DFT results

Formula, Space group, Method, Result
ThCr2Si2-type SrCo2Si2, I4/mmm, r2SCAN, heat of formation -0.46 eV per atom
Mg(SO3F)2·2H2O, P-1, r2SCAN, electronic part of the relative permittivity at the r²SCAN level 2.16
ScNiGa, P-62m, r2SCAN, ρ_calc 6.26 g/cm^3; formation energy ΔE_cp relative to the most competing phases 9 meV atom⁻¹; cohesive energy per atom 4.51 eV per atom; DOS at E_F 0.80 per eV per atom
TlAgHgTeSe, Cmc2_1, r²SCAN+rVV10, average volume per atom 29.3 A^3/atom